DFT results

## InB5N6 [Amm2]
GFN1-xTB (tight binding) results
remark: doubtful: it relaxed to a cell whose proportions differ from the given one's by over 8%
electron effective mass m*: 0.47 m₀

## Ge3Si3N8 [C2], +1.2% biaxial strain in the (010) plane
PBE+D3(BJ) results
electron effective mass m*: 0.36 m₀

## ScYAl2N4 [P2/m]
DFT (PBEsol) results
remark: doubtful
electron effective mass m*: 0.34 m₀

## Hf2ZrTiO8 [C222], +0.5% biaxial strain in the (001) plane
r2SCAN meta-GGA results
remark: doubtful
electron effective mass m*: 0.98 m₀

## LaScNb2O8 [I-4]
DFT (PBE) results
remark: doubtful
electron effective mass m*: 2.09 m₀

## AlTaO4 [Cmc21], -1.5% uniaxial strain along [001]
DFT-LDA results
remark: doubtful
electron effective mass m*: 2.08 m₀

## AgNCO [R3m]
GLLB-SC results
electron effective mass m*: 0.70 m₀

## CdZnS2 [P-4m2], at 1.5 GPa
PBE+D3 results
electron effective mass m*: 0.15 m₀

## SnGe2S3 [P3m1]
DFT-LDA results
remark: doubtful: the gap is so narrow that the bands may be inverted
electron effective mass m*: 0.09 m₀

## Ga4Se3S [P3m1]
PBE+D2 results
electron effective mass m*: 0.14 m₀

## BeCd2O3 [Imm2]
DFT (PBE) results
electron effective mass m*: 0.15 m₀

## PbSi4C5 [R3m], +2.4% biaxial strain in the (0001) plane
DFT (PBE) results
electron effective mass m*: 0.31 m₀

## CsCdClI2 [Pmmm], +0.5% biaxial strain in the (010) plane
DFT-LDA results
electron effective mass m*: 0.23 m₀

## ZnCdW2O8 [P2], -1.6% uniaxial strain along [100]
r2SCAN meta-GGA results
electron effective mass m*: 1.96 m₀

## γ-CuBr [F-43m]
PBE+U results
electron effective mass m*: 0.21 m₀
observed: electron mass = 0.28 m_e

## HfSnSe4 [P-3m1], -1.6% biaxial strain in the (0001) plane
optB88-vdW results
remark: doubtful: the gap is so narrow that the bands may be inverted
electron effective mass m*: 0.35 m₀